DFT results

bare Ru(0001), reaction [C4H9S]* + MoCl5 → Cl* + [C4H9S]MoCl4 at a full inhibitor layer of butanethiol (bound by BuSH → C4H9S* + ½ H2; 5.7 per nm²), 1.57 nm² cell, gas at 10 Pa; transition-state theory on optB88-vdW//r2SCAN+rVV10 (remark: not checked against measurements; each molecule is taken to wait as the bound ion; from a constrained structure, not a true saddle; the adsorbed precursor is ionized, so this holds only at about one per cell; the top may be a constrained point on the way into the layer; with estimated vibrations); log10 k_fwd (k_fwd in s⁻¹, adsorbed reactant) at 400 °C: -6.5
SiOCH, modeled as methylated amorphous SiO2 with 2.8 Si-CH3 and 1.4 OH per nm², reaction toluidine → C7H8N* + H* (by N-H scission, opening one of the surface's Si-O bonds; toluidine = p-toluidine), 1.45 nm² slab cell, gas phase at 10 Pa; transition-state theory on ωB97M-V//r2SCAN+rVV10 (remark: r2SCAN+rVV10 missed its lab check on sticking probabilities; one patch of a glass that a learned potential made; the slab may have a lower form; with estimated vibrations); log10 k_fwd (k_fwd in s⁻¹, adsorbed reactant) at 250 °C: -5.5